Formula  System  Theory  Remark  Result
the reaction CH3OH* → CH2OH* + H* on Mo(110) precovered with 8.0 O per nm²  1.12 nm² cell  harmonic transition-state theory on r2SCAN+rVV10//rev-vdW-DF2  the same calculation in rev-vdW-DF2 missed its lab check on clean surfaces' barriers; any barrier to entering the layer is left out  log10 γ (reaction probability per gas-phase collision with the surface, no blocking by the layer, 300 °C) -4.3
transfer of one hydrogen atom from CH3CH2I* to the surface, leaving CH2CH2I*, on Ir(111) initially covered with 1.9 Cp rings/nm²  1.61 nm² cell  harmonic transition-state theory on r2SCAN+rVV10//rev-vdW-DF2  the same calculation in rev-vdW-DF2 missed its lab check on clean surfaces' barriers; the layer has a lower arrangement that the search missed; any barrier to entering the layer is left out; further bonds break past the saddle  log10 γ (reaction probability per gas-phase collision with the surface, no blocking by the layer, 300 °C) 0.0
reaction H2* → 2 H* on N(CH3)2-precovered (4.3 nm⁻²), Al/Ni-terminated NiAl(110)  0.94 nm² cell  harmonic transition-state theory on RPBE//rev-vdW-DF2  the barrier may be far too high, as the path may not begin at the reactant's lowest pose; any barrier to entering the layer is left out  log10 γ (reaction probability per gas-phase collision with the surface, no blocking by the layer, 300 °C) -7.0
RhCl(CO)2* → RhCl(CO)* + CO* on Rh(211) precovered with 3.7 Si atoms/nm²  1.07 nm² cell  harmonic transition-state theory on optB88-vdW//rev-vdW-DF2  the same calculation in rev-vdW-DF2 missed its lab check on clean surfaces' barriers; may be too fast, as any rise to the separated fragments isn't counted  log10 of the reactive sticking probability at 300 °C 0.0
reaction Ti(N(CH3)2)3(Cp)* → Ti(N(CH3)2)3* + (Cp)* on Si-terminated C54-TiSi2(111) precovered with 7.7 CH3 per nm²  1.82 nm² cell  harmonic transition-state theory on r2SCAN+rVV10//rev-vdW-DF2  the same calculation in rev-vdW-DF2 missed its lab check on clean surfaces' barriers; the surface itself rearranges; only an estimate, as no saddle converged; may be too fast, as any rise to the separated fragments isn't counted  log10 γ (reaction probability per gas-phase collision with the surface, no blocking by the layer, 300 °C) -19.5
the reaction Si2H6* → 2 SiH3* on Ni/Si-terminated NiSi(111) precovered with 1.3 iPr-amd per nm²  1.54 nm² cell, iPr-amd: N,N'-diisopropylacetamidinate  harmonic transition-state theory on RPBE//rev-vdW-DF2  any barrier to entering the layer is left out  log10 γ (reaction probability per gas-phase collision with the surface, no blocking by the layer, 300 °C) -17.1
reaction Ru(cymene)(chd)* → Ru(cyclo[C(CH(CH2)(CH3))CHCHC(CH3)CHCH])(chd)* + H* on Ru(10-15) precovered with 0.6 cymene per nm²  1.69 nm² cell, chd: 1,3-cyclohexadiene, cymene: p-cymene  harmonic transition-state theory on RPBE//rev-vdW-DF2  the search may have missed a lower arrangement of the layer; may be too fast, as any rise to the separated fragments isn't counted  log10 γ (reaction probability per gas-phase collision with the surface, no blocking by the layer, 300 °C) -4.2
elementary step SiH3N(CH3)2(ads) → SiH2N(CH3)2(ads) + H(ads) on CH2CHCH2-precovered (2.9 nm⁻²) δ-Ni2Si(100) with Ni termination, indexed in the b < a < c setting  1.05 nm² cell  harmonic transition-state theory on optB88-vdW//rev-vdW-DF2  the same calculation in rev-vdW-DF2 missed its lab check on clean surfaces' barriers; the layer rearranges into a higher form than its reference, and a lower one may exist; may be too fast, as any rise to the separated fragments isn't counted  log10 γ (reaction probability per gas-phase collision with the surface, no blocking by the layer, 300 °C) 0.0
decomposition of SiH2I2* to SiHI2* + H* over silicon-terminated NbSi2(10-12) with preadsorbed iodine (5.2 atoms/nm²)  1.53 nm² cell  harmonic transition-state theory on RPBE//rev-vdW-DF2  the surface itself rearranges; any barrier to entering the layer is left out  log10 γ (reaction probability per gas-phase collision with the surface, no blocking by the layer, 300 °C) -16.9
elementary step Al(C2H5)3* → Al(C2H5)2* + C2H5* over the Al termination of θ-CuAl2(001) in the presence of 6.2 preadsorbed C2H5 species per nm²  1.46 nm² cell  harmonic transition-state theory on rev-vdW-DF2  this method missed its lab check on clean surfaces' barriers; the layer has a lower arrangement that the search missed; the surface itself rearranges; the layer rearranges into a higher form than its reference, and a lower one may exist; may be too fast, as any rise to the separated fragments isn't counted  log10 γ (reaction probability per gas-phase collision with the surface, no blocking by the layer, 300 °C) -24.0
cleavage of SiH2I2* into SiH2I* and I* on CsCl-structured RuSi(110) with Ru/Si termination and 12.3 preadsorbed F per nm²  0.97 nm² cell  harmonic transition-state theory on r2SCAN+rVV10//rev-vdW-DF2  the same calculation in rev-vdW-DF2 missed its lab check on clean surfaces' barriers; the layer has a lower arrangement that the search missed; the surface itself rearranges; counts from the reactant's rearranged layer; the top may be too high, as its layer is in a higher form than the reactant's; may include a further rebuilding of the surface; only an estimate, as no saddle converged; further bonds break past the saddle  log10 γ (reaction probability per gas-phase collision with the surface, no blocking by the layer, 300 °C) -12.1
reaction TiBr4* → TiBr3* + Br* on Al-terminated γ-TiAl(110) precovered with 3.7 CH3CH(CH2)CH3 per nm²  1.37 nm² cell  harmonic transition-state theory on rev-vdW-DF2  this method missed its lab check on clean surfaces' barriers; the surface itself rearranges; the layer rearranges into a higher form than its reference, and a lower one may exist; may include a further rebuilding of the surface; getting through the layer probably has a higher barrier; no saddle, as the path falls straight to the products; may be too fast, as any rise to the separated fragments isn't counted  log10 γ (reaction probability per gas-phase collision with the surface, no blocking by the layer, 300 °C) -2.2